Simulation summary

HSE run on SrPdP in I41md, -1% uniaxial strain along [100] finished: volume = 21.5 Å³ per atom
r²SCAN run on As2BaPt2 in I4/mmm, no. 139 (remark: doubtful) finished: Drude plasma energy (along c) = 3.753 eV
GGA-PBEsol run on Ta2Pd in P4/nmm, +1.5% shear strain between [001] and [100] finished: density of states within about 0.2 eV of the Fermi level = 0.807 states/eV per atom, energy relative to the unstrained cell = 1.180 meV/atom, shear stress = 1.472 GPa
MACE-MPA-0+D3(BJ) (machine-learned potential) run on BeHgS3Te2Zn3 in Cm, no. 8 finished: bulk modulus = 61 GPa
GGA-PBEsol run on MoNb2TaV2 in Cmmm, no. 65 finished: density of states within about 0.2 eV of the Fermi level = 1.336 states/eV per atom, shear modulus (Hill average) = 55.31 GPa, Young's modulus (Hill average) = 152.1 GPa, Poisson's ratio (Hill average) = 0.374, longitudinal speed of sound in a polycrystal = 5.263 km/s, transverse speed of sound in a polycrystal = 2.357 km/s
PBEsol+D3(BJ) run on GaSn in P-6m2, no. 187 finished: density of states within about 0.2 eV of the Fermi level = 0.471 states/eV per atom
CHGNet 0.3.0 (machine-learned potential) run on cubic Fe3O4, at a pressure of 5 GPa finished: lowest optical phonon at the zone centre (negative if imaginary) = -1094 cm⁻¹
PET-MAD-S 1.6+D3(BJ) (machine-learned potential) run on Po3S2Se4 in P1, no. 1 finished: bulk modulus = 23 GPa